| Compound | Symmetry | Method | Remark | Result |
|---|---|---|---|---|
| InIrNbLi | F4̄3m, no. 216 | BLYP | - | directionally averaged hole effective mass (harmonic mean) 0.251 mₑ; G_VRH 58.10 GPa; polycrystalline Young's modulus (Hill) 153.7 GPa; elastic stiffness constant C11 194.6 GPa; elastic stiffness constant C12 119.0 GPa |
| InGa3Al2N6 | Pmm2 | r2SCAN | - | directionally averaged hole effective mass (harmonic mean) 0.658 mₑ |
| RhAg₂CsF₆ | R3̄, no. 148 | PBEsol | doubtful | directionally averaged hole effective mass (harmonic mean) 7.411 mₑ |
| Hf₃Si₃N₈ | R3̄m, no. 166 | optB88-vdW | - | directionally averaged hole effective mass (harmonic mean) 0.663 mₑ |